First-principles data

BaSrCa2Bi2S [No. 42] by LDA (remark: doubtful: it includes the strain energy of another functional's geometry) => mixing enthalpy with respect to I4/mmm Sr2Ca2Bi2S and I4/mmm Ba2Ca2Bi2S 1.045 meV per atom
antiperovskite Ca3SnO, P_{Sn}, 1 in 8 by rev-vdW-DF2 => computed E_gap (HOMO-LUMO) 0.000 eV
MgRuCoGe [No. 216], Ge_{Ru} (q = 0), 32-atom cell by r²SCAN+rVV10 => D(E) averaged from about 0.4 eV below to about 0.4 eV above E_F 0.356 states/eV per atom
(100)-oriented U2Co2In surface [No. 127], 11.0 Å film by PBEsol => work function φ 3.3 eV
BaPd4Ge4 [No. 87] by MACE-MPA-0 (machine-learned potential) => arithmetic mean of the Voigt and Reuss shear moduli 14.61 GPa, E_Hill 41.29 GPa, C11 108.1 GPa, C12 78.10 GPa, C13 58.74 GPa, C33 106.2 GPa
(100)-oriented Ti8Si surface [No. 139], 8.6 Å film by HSE06 => D(E) averaged from about 0.2 eV below to about 0.2 eV above E_F 0.713 states/eV per atom
Ta3WSe8 [No. 8] by HISS => computed electronic band gap 0.0 eV
ZrTiS4 [C2/m], Br substituting for S (next to 2 Ti and 1 Zr), 1 in 24 by vdW-DF2 (remark: doubtful) => cell spin magnetic moment 0.378 μ_B, highest spin moment of any atom 0.109 μ_B